Calculated properties

* Ga2Zn2O5 in R3m, #160: PBEsol formation energy -1.69 eV atom⁻¹
* InAsS4 in I-4, #82: RPA@r2SCAN formation energy -0.42 eV atom⁻¹
* GaAlSSe2 in Cc, #9: LDA formation energy -0.72 eV atom⁻¹
* GaNb6Ti in Amm2, #38: PBEsol formation energy -0.10 eV atom⁻¹
* In2MgGeN4 in I-42m, #121: r2SCAN formation energy -0.38 eV atom⁻¹
* TaCaNO2 in I4/mcm, #140: mBEEF formation energy -2.54 eV atom⁻¹
* Al2GaIn3As6 in P3m1, #156: r2SCAN+D4 formation energy -0.43 eV atom⁻¹
* MgCdSSe in P4/mmm: PBEsol formation energy -0.91 eV atom⁻¹
* Ga4YN5 in I4/m, #87: LDA (remark: doubtful: it includes the strain energy of another functional's geometry) formation energy -0.64 eV atom⁻¹
* SnInCuMg in P3m1, #156: r2SCAN formation energy -0.06 eV atom⁻¹
* SbSeO in I4/mmm, #139: r2SCAN formation energy -0.66 eV atom⁻¹
* TaS in P6_3/mmc, #194: HSE06 formation energy -0.81 eV atom⁻¹
* kesterite-type ZnCu2GeS4: HSE06 formation energy -0.59 eV atom⁻¹
* ordered In2Si1.5Ge0.5O7 in P1, #1: r2SCAN (remark: doubtful: the cell isn't fully relaxed) formation energy -2.34 eV atom⁻¹
* IrRe3 in Pm-3m: MS2 formation energy -0.10 eV atom⁻¹
* WTiSSe3 in P3m1, #156: RPA@r2SCAN formation energy -0.92 eV atom⁻¹
* Cu2V3 in I4/mmm, #139: SevenNet-0 (machine-learned potential) formation energy 0.06 eV atom⁻¹
* ordered Rb2NaP0.5As0.5 in P-6m2, #187: r2SCAN formation energy -0.41 eV atom⁻¹
* La2PtAl3 in R-3m: HSE06 (remark: doubtful: it includes the strain energy of another functional's geometry) formation energy -0.82 eV atom⁻¹
* Mg2HgS2Se in R3m, #160: r2SCAN+D3(BJ)-ATM formation energy -1.18 eV atom⁻¹
* AgY2ScC in P4/mmm: LDA (remark: doubtful: it includes the strain energy of another functional's geometry) formation energy -0.30 eV atom⁻¹
* delafossite CuYO2 in R-3m, #166: RPA@r2SCAN formation energy -2.66 eV atom⁻¹
* MgGa2Se2STe in P1: PBEsol+D3(BJ) (remark: doubtful: it includes the strain energy of another functional's geometry) formation energy -0.68 eV atom⁻¹
* B2NP in P-4m2, #115: r2SCAN+D3(BJ) formation energy -0.45 eV atom⁻¹